DFT results

CoPt$_{2}$Ni (Pmmm), (1 1 0) surface plane, slab thickness = 8.6 Å by GGA-PBE (remark: doubtful: it includes the strain energy of another functional's geometry) -> specific surface energy 1.62 J m-2
TiCoCuAl (P4mm), (110) surface, 5.9 Å film by GGA-PBE (remark: doubtful: it includes the strain energy of another functional's geometry) -> specific surface energy 1.60 J m-2
β-NiMn, (1 1 0) surface plane, slab thickness = 6.1 Å by PET-OMat-S (machine-learned potential) -> specific surface energy 1.81 J m-2
GaBNSb (P3m1), (11$\bar{2}$0) surface plane, slab thickness = 6.9 Å by PET-OMAD-S (machine-learned potential) -> specific surface energy 0.26 J m-2
KNa$_{2}$SbS$_{4}$ (I$\bar{4}$2m), (0 0 1) surface plane, slab thickness = 7.8 Å by r2SCAN meta-GGA -> specific surface energy 0.22 J m-2
trigonal LiNbO$_{3}$, (11$\bar{2}$0) surface plane, slab thickness = 7.7 Å by PET-OMAD-S (machine-learned potential) -> specific surface energy 1.21 J m-2
NiHgAl$_{4}$ (R$\bar{3}$m), (11$\bar{2}$0) surface plane, slab thickness = 6.2 Å by GGA-PBEsol -> specific surface energy 1.28 J m-2
CSi$_{2}$ (Imma), (1 1 0) surface plane, slab thickness = 11.3 Å by r2SCAN meta-GGA (remark: doubtful: it includes the strain energy of another functional's geometry) -> specific surface energy 1.20 J m-2